1. double perovskite La2MgZrO6: HSE06 calculated bandgap 5.9 eV
2. Li15MnO7N [Pm]: r2SCAN calculated bandgap 3.2 eV
3. CdIr2Se4 [#227]: HSE06 calculated bandgap 1.6 eV
4. KPaAs2 [#166]: r2SCAN+rVV10 calculated bandgap 1.3 eV
5. La2MgMoO6 [#14]: r2SCAN+U calculated bandgap 1.6 eV
6. Sr3Ge7Si5O27 [P1]: HSE06 calculated bandgap 4.9 eV
7. Ce2Gd4NiO12 [P-1]: HSE06 calculated bandgap 2.9 eV
8. Sr2LaVO3N2 [#14]: HSE06 calculated bandgap 3.4 eV
9. ZnBeS2 [P41212]: HSE06 calculated bandgap 4.6 eV
10. Co5Ni3B4 [#38]: r2SCAN calculated bandgap 0.0 eV
11. Li3IrPd4Cd4In4 [#215]: HSE06 calculated bandgap 0.0 eV
12. MgBeSi2As4 [#82]: HSE06 calculated bandgap 1.8 eV
13. Mg4Ta6Mo6In2C9 [#12]: r2SCAN calculated bandgap 0.0 eV
14. K2Sr8Te9 [R-3m]: G0W0 with spin-orbit coupling calculated bandgap 3.1 eV
15. Zn3BeSe4 [#121]: HSE06 calculated bandgap 3.0 eV
16. GdAg24AlRh6F48 [#1]: HSE06 calculated bandgap 2.8 eV
17. Ba2CdZrO5 [#46]: HSE06 calculated bandgap 3.4 eV
18. Ti2TaP6TeO24 [#146], start: r²SCAN: GW (G0W0 from r2SCAN) calculated bandgap 3.6 eV
19. GeSbTe [P3m1]: HSE06 calculated bandgap 0.2 eV
20. NaAgAl2F8 [#11]: HSE06 calculated bandgap 5.2 eV
21. CaCu2Se2 [#164]: DD-RSH-CAM with spin-orbit coupling calculated bandgap 2.3 eV
22. VO2 [Pbca]: r2SCAN calculated bandgap 0.1 eV; vs experiment: VO2 (monoclinic M1, P21/c): band gap 0.7 eV (approximate, insulating phase below 68 C)
23. ordered Hf0.5Ti0.5O2 [#13]: DD-r2SCANH with spin-orbit coupling calculated bandgap 5.4 eV; vs experiment: Hf0.5Ti0.5O2 (orthorhombic, Pbcn): optical gap 3.42 eV (film, annealed, indirect allowed transition, XPS Hf:Ti 0.38:0.62, optical absorption)
24. Nb7CuB16 [P6/mmm], no spin: r2SCAN calculated bandgap 0.0 eV
25. ordered Ba0.5Sr0.5HfPd2 [#123]: PBEsol calculated bandgap 0.0 eV
26. Ca2Hf7O16 [#163]: HSE06 calculated bandgap 5.9 eV
27. Cu16CdZn7Si7PoTe32 [#8]: HSEsol calculated bandgap 0.8 eV
28. LiZr2N3 [#151]: DD-r2SCANH with spin-orbit coupling calculated bandgap 1.6 eV
29. LaMo2SbO9 [C2/c]: HSE06 calculated bandgap 4.3 eV
30. RaAg2SnS4 [#152]: r2SCAN calculated bandgap 1.3 eV
31. HgCd2O3 [R-3m]: HSE06 calculated bandgap 1.3 eV
32. LiCuSb2S4 [#6]: r2SCAN calculated bandgap 0.8 eV